## Sc6SbSe5 (space group C2/m)
DFT-r2SCAN results
elastic constant (C11): 139 GPa
elastic constant (C12): 47.4 GPa
elastic constant (C13): 63.8 GPa
elastic constant (C22): 140 GPa
elastic constant (C23): 63.4 GPa
elastic constant (C33): 124 GPa

## rhombohedral Al3CoZr2 (space group R-3m)
DFT-r2SCAN results
elastic constant (C11): 258 GPa
elastic constant (C12): 60.7 GPa
elastic constant (C13): 60.4 GPa
elastic constant (C33): 246 GPa
elastic constant (C44): 94.4 GPa
elastic constant (C14): 1.7 GPa

## monoclinic GdNbO4 (space group P2/c)
DFT-r2SCAN results
elastic constant (C44): 63.6 GPa
elastic constant (C55): 59.4 GPa
elastic constant (C66): 64.6 GPa
elastic constant (C15): 19.7 GPa
elastic constant (C25): -0.5 GPa
elastic constant (C35): -2.5 GPa

## rhombohedral AgBa6PdRh2 (space group R3)
DFT-r2SCAN results
elastic constant (C15): -0.7 GPa

## Bi3SnS6 (space group P21/m)
r2SCAN+rVV10 results
remark: elastically unstable
elastic constant (C46): 4.2 GPa

## bøgvadite (Al4Ba2F20Na2Sr)
DFT-r2SCAN results
elastic constant (C11): 107 GPa
elastic constant (C12): 45.6 GPa
elastic constant (C13): 40.4 GPa
elastic constant (C22): 116 GPa
elastic constant (C23): 42.2 GPa
elastic constant (C33): 128 GPa

## tetragonal Pd3Pt4Sb (space group I4/mmm)
DFT-r2SCAN results
elastic constant (C11): 238 GPa
elastic constant (C12): 198 GPa
elastic constant (C13): 194 GPa
elastic constant (C33): 244 GPa
elastic constant (C44): 69.0 GPa
elastic constant (C66): 50.8 GPa

## tetragonal Al2CoCuPt2Ti2 (space group P-4m2)
DFT-r2SCAN results
elastic constant (C11): 311 GPa
elastic constant (C12): 80.0 GPa
elastic constant (C13): 162 GPa
elastic constant (C33): 224 GPa
elastic constant (C44): 111 GPa
elastic constant (C66): 26.8 GPa

## tetragonal In3RuY4 (space group P4/mmm)
DFT-r2SCAN results
elastic constant (C11): 115 GPa
elastic constant (C12): 41.3 GPa
elastic constant (C13): 67.7 GPa
elastic constant (C33): 71.8 GPa
elastic constant (C44): 49.7 GPa
elastic constant (C66): 46.7 GPa

## monoclinic Ca3MgP (space group P21/m)
r2SCAN+rVV10 results
elastic constant (C46): -0.9 GPa

## Cu7Ag (space group P-1)
DFT-r2SCAN results
elastic constant (C11): 237 GPa
elastic constant (C12): 117 GPa
elastic constant (C13): 105 GPa
elastic constant (C22): 217 GPa
elastic constant (C23): 121 GPa
elastic constant (C33): 226 GPa

## C11H7Cl2NS (space group P21)
r2SCAN+rVV10 results
elastic constant (C46): 0.4 GPa

## orthorhombic B16Co5 (space group Pmma)
DFT-r2SCAN results
elastic constant (C11): 579 GPa
elastic constant (C12): 139 GPa
elastic constant (C13): 130 GPa
elastic constant (C22): 495 GPa
elastic constant (C23): 187 GPa
elastic constant (C33): 487 GPa

## orthorhombic BaPdSb2 (space group Cmcm)
r2SCAN+rVV10 results
elastic constant (C11): 90.5 GPa
elastic constant (C12): 43.4 GPa
elastic constant (C13): 39.1 GPa
elastic constant (C22): 107 GPa
elastic constant (C23): 52.5 GPa
elastic constant (C33): 108 GPa

## cubic Fe8RuS8 (space group Fm-3m)
DFT-r2SCAN results
elastic constant (C11): 151 GPa
elastic constant (C12): 53.9 GPa
elastic constant (C44): 41.5 GPa

## hexagonal AuSiTh (space group P-6m2)
DFT-r2SCAN results
elastic constant (C11): 241 GPa
elastic constant (C12): 106 GPa
elastic constant (C13): 82.9 GPa
elastic constant (C33): 165 GPa
elastic constant (C44): 69.6 GPa

## orthorhombic SiW2 (space group Fddd)
DFT-r2SCAN results
elastic constant (C44): 152 GPa
elastic constant (C55): 157 GPa
elastic constant (C66): 147 GPa

## tetragonal AlCu2Ni5 (space group I4/mmm)
DFT-r2SCAN results
elastic constant (C11): 263 GPa
elastic constant (C12): 154 GPa
elastic constant (C13): 171 GPa
elastic constant (C33): 239 GPa
elastic constant (C44): 132 GPa
elastic constant (C66): 116 GPa

## tetragonal C4NbZr4 (space group I4/m)
DFT-r2SCAN results
elastic constant (C11): 391 GPa
elastic constant (C12): 85.3 GPa
elastic constant (C13): 116 GPa
elastic constant (C33): 365 GPa
elastic constant (C44): 110 GPa
elastic constant (C66): 153 GPa

## rhombohedral BaF6Pt (space group R-3)
DFT-r2SCAN results
elastic constant (C11): 79.2 GPa
elastic constant (C12): 22.7 GPa
elastic constant (C13): 22.5 GPa
elastic constant (C33): 116 GPa
elastic constant (C44): 20.1 GPa
elastic constant (C14): -0.6 GPa

## triclinic Ag2AsO6V (space group P-1)
DFT-r2SCAN results
elastic constant (C44): 15.0 GPa
elastic constant (C55): 20.1 GPa
elastic constant (C66): 26.3 GPa
elastic constant (C14): -7.7 GPa
elastic constant (C15): 12.0 GPa
elastic constant (C16): -9.1 GPa

## triclinic Bi6MoO18Ti3 (space group P1)
DFT-r2SCAN results
elastic constant (C44): 54.1 GPa
elastic constant (C55): 63.7 GPa
elastic constant (C66): 36.6 GPa
elastic constant (C14): 4.9 GPa
elastic constant (C15): -0.8 GPa
elastic constant (C16): 0.5 GPa

## orthorhombic GePd4 (space group Cmmm)
DFT-r2SCAN results
elastic constant (C44): 46.9 GPa
elastic constant (C55): 75.0 GPa
elastic constant (C66): 55.1 GPa

## triclinic O24P6V4Zn3 (space group P-1)
r2SCAN+U results
elastic constant (C44): 74.3 GPa
elastic constant (C55): 54.8 GPa
elastic constant (C66): 53.8 GPa
elastic constant (C14): -3.0 GPa
elastic constant (C15): -14.5 GPa
elastic constant (C16): -2.6 GPa

## monoclinic Ca2PtSi2 (space group C2/m)
DFT-r2SCAN results
elastic constant (C44): 49.8 GPa
elastic constant (C55): 39.8 GPa
elastic constant (C66): 46.7 GPa
elastic constant (C15): -15.5 GPa
elastic constant (C25): 2.2 GPa
elastic constant (C35): 0.1 GPa

## orthorhombic AlSr2Zn2 (space group Immm)
DFT-r2SCAN results
elastic constant (C44): 24.1 GPa
elastic constant (C55): 12.1 GPa
elastic constant (C66): 39.3 GPa

## monoclinic CaO4PdSc (space group C2/c)
DFT-r2SCAN results
elastic constant (C11): 239 GPa
elastic constant (C12): 92.0 GPa
elastic constant (C13): 139 GPa
elastic constant (C22): 128 GPa
elastic constant (C23): 78.5 GPa
elastic constant (C33): 218 GPa

## Hf4CoRu3 (space group Pmmm)
DFT-r2SCAN results
elastic constant (C44): 87.6 GPa
elastic constant (C55): 84.5 GPa
elastic constant (C66): 85.2 GPa

## hexagonal NiSn2Zr6 (space group P-62m)
DFT-r2SCAN results
elastic constant (C11): 197 GPa
elastic constant (C12): 67.8 GPa
elastic constant (C13): 94.5 GPa
elastic constant (C33): 145 GPa
elastic constant (C44): 74.5 GPa

## Mg7In (space group P-6m2)
DFT-r2SCAN results
elastic constant (C11): 73.3 GPa
elastic constant (C12): 30.0 GPa
elastic constant (C13): 23.5 GPa
elastic constant (C33): 77.4 GPa
elastic constant (C44): 18.2 GPa

## trigonal Al6Cu3Rh (space group P3m1)
DFT-r2SCAN results
elastic constant (C11): 234 GPa
elastic constant (C12): 84.3 GPa
elastic constant (C13): 50.5 GPa
elastic constant (C33): 307 GPa
elastic constant (C44): 79.6 GPa
elastic constant (C14): 6.3 GPa

## Ca2Fe2Ge2N (space group C2/m)
DFT-r2SCAN results
elastic constant (C44): 67.9 GPa
elastic constant (C55): 53.3 GPa
elastic constant (C66): 54.0 GPa
elastic constant (C15): 6.8 GPa
elastic constant (C25): 4.0 GPa
elastic constant (C35): -4.6 GPa